PET-OMat-S (machine-learned potential) run on Co8TaTi3 (space group R3m), neutral Co-site vacancy (site 2 of 4), 36-atom cell, from the pure elements finished: formation energy E_f = 1.69 eV
DFT-LDA run on Heusler Fe2MnGe (110) surface, 7.9 Å film (remark: doubtful) finished: work function = 4.98 eV
vdW-DF2 run on AlTi3N2 (space group P63/mmc), neutral Al-site vacancy, 48-atom cell finished: electronic DOS in a window of about ±0.4 eV centered on the Fermi energy = 0.581 states/eV per atom
DFT (PBEsol) run on Na2PbGeSe4 (space group Cm), neutral Pb-on-Se antisite (site 2 of 3), 32-atom cell finished: calculated largest gap near EF = 0.359 eV, calculated ε(lowest unoccupied) − ε(highest occupied) = 0.359 eV
PET-OMat-S (machine-learned potential) run on CdZn3Si4As8 (space group C2) finished: average volume per atom = 22.9 Å³ per atom
PET-MAD-S 1.6 (machine-learned potential) run on La8P4S3 (space group C2/m), neutral S vacancy (site 1 of 2), 30-atom cell, from the pure elements finished: formation energy E_f = 5.41 eV
PET-OMat-S (machine-learned potential) run on ZrTi3Cu2Au6 (space group I4mm) finished: average volume per atom = 16.8 Å³ per atom
DFT (PBEsol) run on Al3Zn4AuSr2 (space group P-4m2), neutral Al-site vacancy (4-fold site), 40-atom cell, from the pure elements finished: formation energy E_f = 1.30 eV